formula  space group  theory  average distance from the I site to its 9 nearest neighbors [angstrom]
monoclinic NaSnF₂I  P2₁/m  HSE06  3.506